Calculated properties

- clean (100) surface of TiN, intact adsorbed Sn(NMe2)4, adsorbate coverage of 0.86 per nm²: r²SCAN on r²SCAN+rVV10 geometries (remark: at best metastable, as a reacted form is lower) Φ (with adsorbate) 2.25 eV
- bare C54-TiSi2(001), reacted H2Se (split into HSe (on Si and Ti) and H (on Si and Ti)), coverage 0.64 per nm²: r²SCAN on r²SCAN+rVV10 geometries (remark: the thin slab distorts; the surface is metastable, as it has a lower form; other products may be lower) Φ (with adsorbate) 3.82 eV